Simulation summary

- Ba2PbAs2 (1 0 0) surface in Cmc21, orthorhombic, 4.5 Å thick film: MACE-MPA-0 (machine-learned potential) surface energy γ 0.35 J/m2
- CuPt in P4/mmm, (110) surface, 7.8 Å film: LDA (remark: doubtful: it includes the strain energy of another functional's geometry) surface energy γ 2.24 J/m2
- ZrPtGe2 in Pmn21, (100) surface, 6.1 Å film: GGA-PBEsol surface energy γ 1.34 J/m2
- chalcopyrite copper gallium diselenide (1 1 0) surface, 8.0 Å thick film: GGA-PBE surface energy γ 0.33 J/m2
- HfZrO4 in Pmmn, (100) surface, 7.1 Å film: GGA-PBEsol surface energy γ 1.15 J/m2
- rock-salt tin carbide (0 0 1) surface, 9.5 Å thick film: PBE+SOC (remark: doubtful: it includes the strain energy of another functional's geometry) surface energy γ 0.60 J/m2
- CSi2 (1 0 0) surface in Imm2, orthorhombic, 4.8 Å thick film: Tersoff (force field) surface energy γ 1.70 J/m2
- PbSnSe2 (11-20) surface in R-3m, rhombohedral, 4.3 Å thick film: GGA-PBE (remark: doubtful: it includes the strain energy of another functional's geometry) surface energy γ 0.15 J/m2
- B20 RuGe (0 0 1) surface, 12.2 Å thick film: PET-OMAD-S (machine-learned potential) surface energy γ 1.88 J/m2
- rock-salt yttrium nitride (0 0 1) surface in Fm-3m, cubic, 9.7 Å thick film: GGA-PBE (remark: doubtful: it includes the strain energy of another functional's geometry) surface energy γ 0.95 J/m2
- SnGe2S3 in P3m1, (11-20) surface, 5.8 Å film: GGA-PBEsol surface energy γ 0.42 J/m2
- magnesium phosphide (Mg3P2) in P-3m1, trigonal, (0001) surface plane, 13.0 Å thick film: GGA-PBEsol surface energy γ 0.74 J/m2